{"formula": "tetragonal Al3W", "sg": "I4/mmm, no. 139", "xc": "DFT-r2SCAN", "energy of formation [eV per atom]": -0.12}